formula, system, theory, remark, harmonic vibrational frequency of the band's lowest mode [cm^-1], maximum harmonic wavenumber among the band's modes [cm^-1]
"SiO₂(101) (α-cristobalite, 4.9 single silanols/nm²)", "band of the rock of CH3 bonded to C (mixed with the Si-O stretch of O bonded to Al and Si; the 2nd highest in wavenumber of 5 such; 3 modes per cell) at the reacting site after the step O-SiMe3* + [AlMe2(OiPr)]2 → O-Al2Me3(OiPr)2* + SiMe4 (earlier: SiMe3(NMe2) binds at O-H and loses NMe2 as HNMe2), 1.6 nm² surface cell", r2SCAN+rVV10, such values missed their lab check in r2SCAN+rVV10; the product may have lower forms, 1125, 1153